With r2SCAN, we obtain for Al1 In1 La1 Pd4 (space group I-4m2, tetragonal) a formation energy of -0.80 eV per atom.
Calculations on Ga3Al2BAs6 (space group Cm) with r2SCAN yield a formation energy of -0.36 eV per atom.
With vdW-DF3-opt2, we obtain for Pt4Ag (space group I4/m) (remark: doubtful: it includes the strain energy of another functional's geometry) a formation energy of 0.03 eV per atom.
Calculations on As4 Cd1 Ge1 Si1 Zn1 (space group I-4, tetragonal) with LDA yield a formation energy of -0.07 eV per atom.